DFT results

| Formula | Space group | Method | Shear modulus of elasticity [GPa] | Young's modulus (Y) [GPa] |
|---|---|---|---|---|
| Pr3CdN | Pm-3m | r2SCAN | 46 | 115 |